* CuS₈Sc₄Y (R3m, rhombohedral): HSE12 calculated largest Eg near the Fermi energy 2.498 eV, calculated E_LUMO − E_HOMO 2.498 eV
* V2Mo2S4TeSe3 (Pm): PBEsol+DMFT calculated energy band gap 0.0 eV